Simulation summary

bare Ru(0001) slab, (2,4-dimethylpentadienyl)(ethylcyclopentadienyl)ruthenium adsorbed on a full inhibitor layer of pyridine (bound by pyridine → pyridine*; 2.5 per nm²), less one molecule per cell,, 1.57 nm² cell by r2SCAN+rVV10 -> d_min(C_molecule–Ru_surface) 2.35 Å, height of the precursor Ru atom above the topmost heavy atom of the undisturbed layer 2.0 Å, net Bader charge on the adsorbed molecule -0.14 e